First-principles data

At the DFT (r2SCAN) level, indium sesquioxide (C2/m) shows a cell length a of 12.14 Å, a unit cell dimension b of 3.313 Å, a unit-cell edge length c of 6.876 Å, a density ρ of 6.949 g/cm³, a ⟨d$_{NN}$⟩ of 2.090 Å and a lattice angle β of the conventional cell of 106.3 deg. Measurements on In2O3 (cubic, Ia-3) find a density of 7.18 g/cm³ (298 K).
According to PET-MAD-S 1.6 (machine-learned potential), Al$_{6}$N$_{5}$P (P3m1) ((0001)-plane biaxial strain: +2%) has an average volume per atom of 12 Å³ per atom.